First-principles data

Cu2IrGa [#216] was studied in r2SCAN, where its interband imaginary permittivity ε″ at 3 eV equals 9.2 and its interband imaginary permittivity ε″ at 5 eV equals 7.4.

Sr3Ni2Ga3 [#12] was studied in r2SCAN, where its second-order elastic constant C44 equals 23.0 GPa, its second-order elastic constant C55 equals 14.6 GPa, its second-order elastic constant C66 equals 40.1 GPa, its second-order elastic constant C15 equals 1.9 GPa, its second-order elastic constant C25 equals -1.1 GPa and its second-order elastic constant C35 equals -1.3 GPa.

Ce2CuBr8 [#1] was studied in HSE06, where its calculated smallest valence-to-conduction band separation at the same k-point equals 2.07 eV.

Within r2SCAN, Pd4InSb [Pnma] is found to have a N(EF) including spin-orbit coupling of 0.25 per eV per atom.

Y2Mn2C3 [C2/m] was studied in r2SCAN, where its lightness (L*) equals 72, its a* (CIELAB colour) equals 4, its CIELAB b* equals 2 and its CIE 1976 a,b chroma equals 5.

Within r2SCAN, Ni3PtSi4 [#25] is found to have an average Bader charge of Ni of -0.36 e, an average Bader charge of Pt of -1.43 e and an average Bader charge of Si of 0.63 e.

Within r2SCAN, LaNiPN [#129] is found to have a N(EF) of 0.34 per eV per atom.

Within r2SCAN, SrRuSn3 [#107] is found to have an optical dielectric constant (real part, 633 nm) of -2.3 and an imaginary part of the relative permittivity at 633 nm of 16.

Th2PuO6 [#164] was studied in HSE06, where its calculated smallest valence-to-conduction band separation at the same k-point equals 3.25 eV.

Within r2SCAN, CoRh4Ga5 [#123] is found to have a Co magnetic moment of 1.12 μ_B.

TlBe2VF8 [R-3] was studied in r2SCAN+U, where its electric field gradient Vzz at V equals 8.13 ×10²¹ V/m², its EFG asymmetry parameter η at the V site equals 0.00, its V NQCC (absolute value) equals 10.2 MHz and its frequency of the uppermost V NQR line equals 2.19 MHz.

BaZnSbF [#129] was studied in r2SCAN, where its N(EF) including spin-orbit coupling equals 0.06 per eV per atom.

Within r2SCAN, MnAl2H5 [I4mm] is found to have an electron density-of-states effective mass of 4.2 m_e, an electron effective density of states (Nc) at 300 K of 2.2e+20 cm^-3, an energy distance from the lowest conduction band to the next of 0.97 eV, a valence-band hole effective mass of 0.82 m_e, a hole DOS effective mass of 0.97 m_e and an effective DOS Nv (T = 300 K) of 2.4e+19 cm^-3.

arsenic nitride [#12] was studied in r2SCAN+rVV10, where its heat of formation equals 0.00 eV per atom.

LaYCu4 [#71] was studied in r2SCAN, where its second-order elastic constant C44 equals 18.4 GPa, its second-order elastic constant C55 equals 18.2 GPa and its second-order elastic constant C66 equals 17.3 GPa.

CuAu4Zn4 [#139] was studied in r2SCAN, where its Zn NQCC (absolute value) equals 7.00 MHz and its frequency of the uppermost Zn NQR line equals 2.09 MHz.